{"compound": "SrGa2Sb2", "space_group": "No. 10", "method": "hybrid DFT (HSE06)", "calculated band gap [eV]": 0.6}
{"compound": "BaSi2O5", "space_group": "C2/c", "method": "r²SCAN0", "remark": "without LO-TO splitting", "top optical phonon [cm-1]": 1219}
{"compound": "Ga2SiTe", "space_group": "I-42d", "method": "r²SCANh", "electronic permittivity": 11.42, "lowest optical vibration at Γ [cm⁻¹]": 66, "highest vibration at Γ, with the longitudinal shift [cm⁻¹]": 418}
{"compound": "Ho3N2Se", "space_group": "P63/mmc", "system": "(10-12) surface", "method": "DFT (r2SCAN)", "work function [eV]": 3.0}